At the DSH level, a neutral tin-on-calcium antisite (8-fold site) in SnCa₂S₄ (space group No. 40) (simulation box of 28 atoms) shows a calculated largest energy gap near the Fermi level of 3.551 eV and a calculated HOMO-LUMO gap of 3.551 eV. When undoped SnCa2S4 (orthorhombic) is measured, the band gap is 2.32 eV.